Computed values

According to TASK, oxygen interstitial close to the amorphous SiO<sub>2</sub>/amorphous InGaZnO<sub>4</sub> interface (host a-InGaZnO<sub>4</sub>, depth from interface 2: 1.1 Å, bonded neighbors: 3 In at q = +2, 1 Ga and 2 Zn at q = -2) (remark: one site in one model; the glass itself may hold the carrier; the defect moves or rebonds away from this site; the same calculation in HSE06 missed its lab check) has a (+1/0) charge transition level above the VBM of amorphous InGaZnO<sub>4</sub> of 0.29 eV.
At the HSE06 hybrid DFT level, V_O defect in the interface region of a-Al<sub>2</sub>O<sub>3</sub> on a-InGaZnO<sub>4</sub> (distance from interface 1 into the amorphous InGaZnO<sub>4</sub>: 2.4 Å) (remark: one site in one model; a metastable level; the glass itself may hold the carrier; this method missed its lab check) shows a (+1/0) charge transition level above the VBM of amorphous InGaZnO<sub>4</sub> of 2.35 eV.